We ran r2SCAN on r2SCAN+rVV10 geometries on a surface Zr atom (bonded to 7 O, and to O of the adsorbate; 1.7 Å below the adsorbate-free surface's top heavy atom) beside intact adsorbed Si(nPr)(OMe)3 on hydroxylated monoclinic ZrO2(-111), with 4.5 bridging OH per nm² (coverage 0.75 per nm²) (remark: a bond of the surface opens) and found that its ground-state Bader charge of Zr is 2.65 e and its Zr Bader charge (core-hole state, incl. hole charge) is 2.69 e.